- PdAuZn (space group Cm): r2SCAN (remark: metallic, and in good metals electrons carry most of the heat) Pugh's ratio B/G 3.52, longitudinal sound velocity v<sub>L</sub> 4.00 km/s, transverse elastic wave velocity v<sub>t</sub> 1.81 km/s, mean sound velocity v<sub>m</sub> 2.05 km/s, Θ<sub>D</sub> 245 K, κ<sub>min</sub> 0.69 W/m·K
- Y<sub>2</sub>Ni<sub>5</sub>B<sub>4</sub> (space group C2/m): r2SCAN (remark: metallic, and in good metals electrons carry most of the heat) Pugh's ratio B/G 2.02, longitudinal sound velocity v<sub>L</sub> 6.49 km/s, transverse elastic wave velocity v<sub>t</sub> 3.54 km/s, mean sound velocity v<sub>m</sub> 3.95 km/s, Θ<sub>D</sub> 517 K, κ<sub>min</sub> 1.5 W/m·K
- La<sub>2</sub>C<sub>2</sub>O (space group C2/c): r2SCAN (remark: metallic, and in good metals electrons carry most of the heat) Pugh's ratio B/G 2.70, longitudinal sound velocity v<sub>L</sub> 4.48 km/s, transverse elastic wave velocity v<sub>t</sub> 2.23 km/s, mean sound velocity v<sub>m</sub> 2.50 km/s, Θ<sub>D</sub> 279 K, κ<sub>min</sub> 0.70 W/m·K
- BiInMoO6 (space group P-31c): r2SCAN Pugh's ratio B/G 2.38, longitudinal sound velocity v<sub>L</sub> 5.45 km/s, transverse elastic wave velocity v<sub>t</sub> 2.83 km/s, mean sound velocity v<sub>m</sub> 3.17 km/s, Θ<sub>D</sub> 395 K, κ<sub>min</sub> 1.1 W/m·K
- C<sub>6</sub>H<sub>5</sub>NO<sub>5</sub>S (space group P-1): r2SCAN+rVV10 Pugh's ratio B/G 2.04, longitudinal sound velocity v<sub>L</sub> 4.41 km/s, transverse elastic wave velocity v<sub>t</sub> 2.40 km/s, mean sound velocity v<sub>m</sub> 2.68 km/s, Θ<sub>D</sub> 371 K, κ<sub>min</sub> 1.1 W/m·K
- Fe<sub>2</sub>Pd<sub>6</sub>Ga (space group Fmmm): r2SCAN (remark: metallic, and in good metals electrons carry most of the heat) Pugh's ratio B/G 3.97, longitudinal sound velocity v<sub>L</sub> 4.66 km/s, transverse elastic wave velocity v<sub>t</sub> 2.02 km/s, mean sound velocity v<sub>m</sub> 2.28 km/s, Θ<sub>D</sub> 279 K, κ<sub>min</sub> 0.82 W/m·K
- V5MnRu2 (space group I4/mmm): r2SCAN (remark: metallic, and in good metals electrons carry most of the heat) Pugh's ratio B/G 1.44, longitudinal sound velocity v<sub>L</sub> 5.84 km/s, transverse elastic wave velocity v<sub>t</sub> 3.50 km/s, mean sound velocity v<sub>m</sub> 3.88 km/s, Θ<sub>D</sub> 491 K, κ<sub>min</sub> 1.3 W/m·K
- Ca<sub>3</sub>As<sub>2</sub>P (space group P-62m): r2SCAN+rVV10 Pugh's ratio B/G 1.55, longitudinal sound velocity v<sub>L</sub> 5.53 km/s, transverse elastic wave velocity v<sub>t</sub> 3.26 km/s, mean sound velocity v<sub>m</sub> 3.61 km/s, Θ<sub>D</sub> 367 K, κ<sub>min</sub> 0.78 W/m·K